DFT results

HfZrTiN3 (P3m1), neutral N interstitial, under +1.5% of biaxial strain in the (0001) plane, 24-atom cell, from the pure elements | LDA (remark: doubtful: it includes the strain energy of another functional's geometry) | E$_{form}$ 2.4 eV
MgCdSn2O6 (R3), neutral Cu interstitial, 40-atom cell, from the pure elements | revTPSS (remark: doubtful: it includes the strain energy of another functional's geometry) | E$_{form}$ 3.4 eV
RuGe (#221), point defect $\mathrm{O_{i}}^{×}$, 32-atom supercell, Ru-rich conditions | PBEsol | E$_{form}$ 1.7 eV
GaN, point defect $\mathrm{H_{i}}^{×}$, in-plane strain: +1% biaxial, plane: (0001), cell size: 36 atoms, μ_N at the N-rich limit | PW91 (remark: doubtful: it includes the strain energy of another functional's geometry) | E$_{form}$ 3.0 eV
TiNbRu4Al2 (R-3m), neutral C interstitial, 32-atom cell, from the pure elements | PBE | E$_{form}$ 1.3 eV
TaTi3Si4 (Pmmm), neutral Ta-on-Si antisite (site 1 of 2), 32-atom cell, from the pure elements | PBE (remark: doubtful: it includes the strain energy of another functional's geometry) | E$_{form}$ 1.1 eV
bct C (#139), point defect $\mathrm{V_{C}}^{×}$, 32 atoms per supercell, pure elements as reference | LDA | E$_{form}$ 6.4 eV [expt.: C (graphite, P63/mmc): vacancy formation energy = 7 eV]
GeBi$_{3}$SbTe$_{7}$ (#156), point defect $\mathrm{O_{i}}^{×}$, 36 atoms per supercell, pure elements as reference | r2SCAN (remark: doubtful: it includes the strain energy of another functional's geometry) | E$_{form}$ -0.5 eV